First-principles data

Th6Ir2Al (space group Immm); the learned potential PET-MAD, at its own relaxed structure and not DFT's; MLIP-optimized volume: 26.96 Å^3/atom; ML-potential formation energy at its own relaxed geometry: -0.579 eV/atom; ΔE_hull from MLFF-only structural relaxation: 80 meV atom⁻¹
Ca5Pd3Sb2 (space group Cmcm); the learned potential PET-MAD, at its own relaxed structure and not DFT's; MLIP-optimized volume: 26.30 Å^3/atom; ML-potential formation energy at its own relaxed geometry: -0.860 eV/atom; ΔE_hull from MLFF-only structural relaxation: 95 meV atom⁻¹
Ba3Bi5O12 (space group P1); the learned potential PET-MAD, at its own relaxed structure and not DFT's; MLIP-optimized volume: 16.87 Å^3/atom; ML-potential formation energy at its own relaxed geometry: -1.785 eV/atom; ΔE_hull from MLFF-only structural relaxation: 45 meV atom⁻¹
KGdPt6As (space group F-43m); the learned potential PET-OMATPES, at its own relaxed structure and not DFT's; MLIP-optimized volume: 18.66 Å^3/atom; ML-potential formation energy at its own relaxed geometry: -0.470 eV/atom; ΔE_hull from MLFF-only structural relaxation: 253 meV atom⁻¹
half-Heusler NaZnSb; the learned potential PET-MAD, at its own relaxed structure and not DFT's; MLIP-optimized volume: 22.89 Å^3/atom; ML-potential formation energy at its own relaxed geometry: -0.384 eV/atom; ΔE_hull from MLFF-only structural relaxation: 51 meV atom⁻¹
ordered RbGdTe0.75S1.25 (space group Pmm2); a learned potential, which relaxed it where DFT didn't; MLIP-optimized volume: 31.72 Å^3/atom; ML-potential formation energy at its own relaxed geometry: -1.890 eV/atom; ΔE_hull from MLFF-only structural relaxation: 28 meV atom⁻¹
Tl2FeSe2 (space group Ibam); a learned potential, which relaxed it where DFT didn't; MLIP-optimized volume: 26.57 Å^3/atom; ML-potential formation energy at its own relaxed geometry: -0.322 eV/atom; ΔE_hull from MLFF-only structural relaxation: 28 meV atom⁻¹
Hf6Zr3N (space group C2/m); the learned potential PET-MAD, at its own relaxed structure and not DFT's; MLIP-optimized volume: 20.84 Å^3/atom; ML-potential formation energy at its own relaxed geometry: -0.391 eV/atom; ΔE_hull from MLFF-only structural relaxation: 37 meV atom⁻¹
Fe3MoN3 (space group Pm-3m); a learned potential, which relaxed it where DFT didn't; MLIP-optimized volume: 10.02 Å^3/atom; ML-potential formation energy at its own relaxed geometry: 0.050 eV/atom; ΔE_hull from MLFF-only structural relaxation: 243 meV atom⁻¹
Sc2ClF5 (space group Cmcm); a learned potential, which relaxed it where DFT didn't; MLIP-optimized volume: 18.00 Å^3/atom; ML-potential formation energy at its own relaxed geometry: -3.786 eV/atom; ΔE_hull from MLFF-only structural relaxation: 182 meV atom⁻¹
Sr6PbC (space group Fm-3m); the learned potential PET-MAD, at its own relaxed structure and not DFT's; MLIP-optimized volume: 53.91 Å^3/atom; ML-potential formation energy at its own relaxed geometry: 0.174 eV/atom; ΔE_hull from MLFF-only structural relaxation: 475 meV atom⁻¹
Ir2SnB2 (space group Fddd); the learned potential PET-MAD, at its own relaxed structure and not DFT's; MLIP-optimized volume: 14.52 Å^3/atom; ML-potential formation energy at its own relaxed geometry: -0.135 eV/atom; ΔE_hull from MLFF-only structural relaxation: 133 meV atom⁻¹
La2Ti3Si2O13 (space group P1); a learned potential, which relaxed it where DFT didn't; MLIP-optimized volume: 11.77 Å^3/atom; ML-potential formation energy at its own relaxed geometry: -3.390 eV/atom; ΔE_hull from MLFF-only structural relaxation: 75 meV atom⁻¹
PtZn3Ga (space group P213); the learned potential PET-MAD, at its own relaxed structure and not DFT's; MLIP-optimized volume: 14.88 Å^3/atom; ML-potential formation energy at its own relaxed geometry: -0.291 eV/atom; ΔE_hull from MLFF-only structural relaxation: 97 meV atom⁻¹
CrAsO5 (space group P4/n); a learned potential, which relaxed it where DFT didn't; MLIP-optimized volume: 12.00 Å^3/atom; ML-potential formation energy at its own relaxed geometry: -1.526 eV/atom; ΔE_hull from MLFF-only structural relaxation: 49 meV atom⁻¹
KAu2As3 (space group Ama2); the learned potential PET-MAD, at its own relaxed structure and not DFT's; MLIP-optimized volume: 29.35 Å^3/atom; ML-potential formation energy at its own relaxed geometry: -0.173 eV/atom; ΔE_hull from MLFF-only structural relaxation: 103 meV atom⁻¹